Calculated properties

| Formula | System | Theory | Remark | Result |
|---|---|---|---|---|
| amorphous In-Ga-Zn-O (In:Ga:Zn = 10:1:1) | In atom (bonded to 5 O; 2.75 Å from the defect) at an O vacancy holding one H (charge +1; as H on metal; the missing O was bonded to 3 In and 1 Zn; nearest metals In at 2.2 Å, In at 2.3 Å, Zn at 2.7 Å, In at 2.7 Å and Zn at 3.6 Å) | HSE06 on r²SCAN geometries | such values missed their lab check, which had only other elements; a learned potential made the glass | C_Q (e²qQ/h) of ¹¹⁵In -451 MHz |
| amorphous In-Ga-Zn-O (In:Ga:Zn = 2:3:1) | In atom (bonded to 5 O; 3.32 Å from the defect) at interstitial H (charge -1; as H on metal; nearest metals Ga at 1.9 Å, In at 1.9 Å, Ga at 3.0 Å, Ga at 3.2 Å and Ga at 3.3 Å) | r2SCAN | such values missed their lab check, which had only other elements; a learned potential made the glass; usually not the lowest form at this charge | C_Q (e²qQ/h) of ¹¹⁵In 308 MHz; electric field gradient asymmetry parameter 0.88 |
| amorphous In-Ga-Zn-O (In:Ga:Zn = 2:1:3) | In atom (bonded to 5 O at 2.08 to 2.21 Å), defect-free, melt-quenched sample 7 | LAK on r²SCAN geometries | such values missed their lab check, which had only other elements; a learned potential made the glass | C_Q (e²qQ/h) of ¹¹⁵In 214 MHz |
| amorphous In-Ga-Zn-O (In:Ga:Zn = 2:1:1) | In atom (with a share of the trapped electrons; neighbours O at 2.14, 2.23, 2.23 and 2.54 Å; nearest metal Ga at 2.80 Å; 1.75 Å from the defect) at an O vacancy with one H 2.1 Å away (charge -1; as H on metal; the missing O was bonded to 2 In and 1 Ga; the metals nearest to the vacant site are Ga at 1.5 Å, In at 1.7 Å, In at 2.3 Å, Ga at 3.8 Å and In at 3.9 Å) | LAK on r²SCAN geometries | such values missed their lab check, which had only other elements; a learned potential made the glass; metals trap two of the electrons, and in HSE06 such forms are almost never as stable as charge +1 | C_Q (e²qQ/h) of ¹¹⁵In -378 MHz; electric field gradient asymmetry parameter 0.31 |
| amorphous ternary oxide containing indium and zinc in a mole ratio of 1 to 2 | In atom (bonded to 6 O; 3.78 Å from the defect) at an O vacancy holding two H (charge 0; as two H on metals; the missing O was bonded to 2 In and 2 Zn; nearest metals Zn at 1.9 Å, In at 2.4 Å, Zn at 2.6 Å, In at 2.8 Å and Zn at 3.0 Å) | HSE06 on r²SCAN geometries | such values missed their lab check, which had only other elements; a learned potential made the glass | C_Q (e²qQ/h) of ¹¹⁵In -184 MHz |
| amorphous In-Ga-Zn-O (In:Ga:Zn = 3:1:1) | In atom (bonded to 5 O at 2.08 to 2.30 Å), defect-free, melt-quenched sample 8 | LAK on r²SCAN geometries | such values missed their lab check, which had only other elements; a learned potential made the glass | C_Q (e²qQ/h) of ¹¹⁵In -244 MHz |
| amorphous In-Ga-Zn oxide (In:Ga:Zn = 3:2:1) | In atom (neighbours O at 2.01, 2.05, 2.07, 2.25 and 2.44 Å; nearest metal In at 3.06 Å; 2.28 Å from the defect) at an O vacancy (charge +2; the missing O was bonded to 3 In and 1 Ga; nearest metals In at 2.3 Å, In at 2.4 Å, Ga at 2.4 Å, In at 2.5 Å and Ga at 3.7 Å) | HSE06 on r²SCAN geometries | such values missed their lab check, which had only other elements; a learned potential made the glass | C_Q (e²qQ/h) of ¹¹⁵In -366 MHz; electric field gradient asymmetry parameter 0.60 |
| amorphous InGaZnO4 | In atom (bonded to 5 O; to 6 O without the defect; 2.37 Å from the defect) at an O vacancy with one H 4.1 Å away (charge -1; as H on metal; the missing O was bonded to 2 Ga and 1 Zn; the metals nearest to the vacant site are In at 2.0 Å, In at 2.1 Å, In at 2.4 Å, Ga at 2.8 Å and Ga at 3.5 Å) | r2SCAN | such values missed their lab check, which had only other elements; a learned potential made the glass; it may ionize in a larger cell; metals trap two of the electrons, and in HSE06 such forms are almost never as stable as charge +1 | C_Q (e²qQ/h) of ¹¹⁵In -346 MHz; electric field gradient asymmetry parameter 0.29 |
| amorphous In-Ga oxide (In:Ga = 2:1) | In atom (bonded to 6 O; 2.75 Å from the defect) at interstitial H (charge +1; as a hydroxyl; nearest metals In at 2.6 Å, In at 2.6 Å, In at 2.8 Å, Ga at 2.8 Å and Ga at 3.0 Å) | r2SCAN | such values missed their lab check, which had only other elements; a learned potential made the glass | C_Q (e²qQ/h) of ¹¹⁵In 182 MHz; electric field gradient asymmetry parameter 0.80 |
| amorphous ternary oxide containing indium and gallium in a mole ratio of 3 to 1 | In atom (bonded to 6 O at 2.09 to 2.37 Å), defect-free, melt-quenched sample 6 | LAK on r²SCAN geometries | such values missed their lab check, which had only other elements; a learned potential made the glass | C_Q (e²qQ/h) of ¹¹⁵In 110 MHz |
| amorphous In-Ga-Zn-O (In:Ga:Zn = 3:1:2) | In atom (bonded to 6 O; 2.85 Å from the defect) at interstitial H (charge -1; as a hydroxyl; nearest metals Ga at 2.3 Å, Zn at 2.6 Å, In at 2.7 Å, Ga at 2.8 Å and In at 2.8 Å) | HSE06 on r²SCAN geometries | such values missed their lab check, which had only other elements; a learned potential made the glass; it may ionize in a larger cell; metals trap two of the electrons, and in HSE06 such forms are almost never as stable as charge +1 | C_Q (e²qQ/h) of ¹¹⁵In -122 MHz |
| amorphous In-Ga-Zn oxide (In:Ga:Zn = 5:1:3) | In atom (bonded to 6 O at 2.07 to 2.64 Å), defect-free, quenched sample 6 | LAK on r²SCAN geometries | such values missed their lab check, which had only other elements; a learned potential made the glass | C_Q (e²qQ/h) of ¹¹⁵In 234 MHz |
| amorphous In-Zn oxide (In:Zn = 1:5) | In atom (bonded to 6 O at 2.17 to 2.29 Å), defect-free, quenched sample 4 | LAK on r²SCAN geometries | such values missed their lab check, which had only other elements; a learned potential made the glass | C_Q (e²qQ/h) of ¹¹⁵In 117 MHz |
| amorphous ternary oxide containing indium and gallium in a mole ratio of 1 to 2 | In atom (bonded to 6 O at 2.06 to 2.38 Å), defect-free, melt-quenched sample 6 | LAK on r²SCAN geometries | such values missed their lab check, which had only other elements; a learned potential made the glass | C_Q (e²qQ/h) of ¹¹⁵In -314 MHz |
| amorphous ternary oxide containing indium and gallium in a mole ratio of 1 to 1 | In atom (bonded to 5 O; 2.55 Å from the defect) at interstitial H (charge +1; as a hydroxyl; nearest metals Ga at 2.4 Å, Ga at 2.5 Å, In at 2.6 Å, In at 2.6 Å and In at 2.7 Å) | r2SCAN | such values missed their lab check, which had only other elements; a learned potential made the glass | C_Q (e²qQ/h) of ¹¹⁵In 314 MHz; electric field gradient asymmetry parameter 0.58 |
| In2O3 with an amorphous structure | In atom (bonded to 6 O; 3.90 Å from the defect) at interstitial H (charge +1; as a hydroxyl; nearest metals In at 2.4 Å, In at 2.7 Å, In at 2.8 Å, In at 2.9 Å and In at 3.7 Å) | LAK on r²SCAN geometries | such values missed their lab check, which had only other elements; a learned potential made the glass; the sign means little, as η is near 1 | C_Q (e²qQ/h) of ¹¹⁵In -249 MHz |